Simulation summary

compound & space group & case & method & remark & result \\
\hline
antipolar o-ZrO$_{2}$ (Pbca) with 3.12% of cation sites occupied by La and 3.12% by V & - & fully relaxed, single Zr$_{30}$LaVO$_{64}$ SQS & r²SCAN+rVV10 & - & cell volume per cation 33.81 Å^3 \\
layered hexagonal (held flat) Al0.75Sc0.25N with Hf on 6.25% of the cation sites and compensating vacancies on 2.08% of the cation sites & - & clamped to the wurtzite phase's (0001) plane at +1% biaxial strain, one quasi-random Al32Sc12Hf3N48 cell & LDA & not checked against measurements & a 3.291 Å; unit-cell parameter c 4.377 Å \\
PtAl2 & Fm-3m & interstitial P, P takes a site of Pt and pushes that atom out, under 1 bar of P2, if no compound forms & PBEsol on rescaled r²SCAN geometries & not checked against measurements; the lowest interstitial has a host atom off its site, which may take a high barrier to reach; in the undisturbed crystal it would dissolve less, bind to vacancies much more strongly and perhaps move faster; beyond the dilute limit, so only a formal value & log10 of the phosphorus solubility (atoms per host atom) at 100 °C 13.1; log10 of the phosphorus solubility (atoms per host atom) at 400 °C 5.5; log10 of the phosphorus solubility (atoms per host atom) at 800 °C 2.0 \\
hydroxylated α-cristobalite SiO$_{2}$(101) (single silanols, 4.9 OH/nm²) & - & band of the Mo-O stretch of O bonded to Mo (one mode per cell) at the reacting site before the step O-MoOCl3* + NH3 → O-MoOCl2(NH2)* + HCl (earlier: MoOCl4 binds at O-H and loses Cl as HCl), supercell cross-section 1.6 nm² & PBEsol & - & average bond length for the stretching mode 1.658 Å \\
boron phosphide (BP) & No. 216 & under uniaxial tension along [111], all other stress components relaxed & r²SCAN & - & lowest vibrational frequency of a small supercell strained 15% in tension (rigid translations removed, imaginary shown as negative) 5.83 THz \\
monoclinic P21/c Hf$_{0.5}$Zr$_{0.5}$O$_{2}$ with 12.5% cation-site Gd doping and 3.12% of O sites vacant for charge compensation & - & +2% biaxial strain relative to the polar phase's (111) plane, lowest-energy orientation for this phase, one Hf$_{14}$Zr$_{14}$Gd$_{4}$O$_{62}$ SQS cell & r²SCAN & not checked against measurements; the polar phase is strongly distorted & energy referenced to the polar Pca21 film 7.4 meV per formula unit \\
Ga-Zn-O in the amorphous phase (Ga:Zn at. ratio 1:5) & - & O atom (bonded to 1 Ga and 3 Zn at 1.84 to 2.09 Å), defect-free, melt-quenched sample 6 & r²SCAN with semicore states & such values missed their lab check; a learned potential made the glass; the sign means little, as η is near 1 & NQCC C_Q for ¹⁷O 3.12 MHz \\
polar Pca2_1 HfO$_{2}$(001) slab between the (110) faces of two tungsten electrodes shorted together & - & 8 cation planes thick, bcc W strained to fit the film, abrupt single-domain model, polarization counted from cubic fluorite, with 1/2 N added for each outermost cation at its top interface, polarized toward the top interface & r²SCAN+rVV10 & not checked against measurements & bulk-normalized out-of-plane polarization at the film's midplane 102 % \\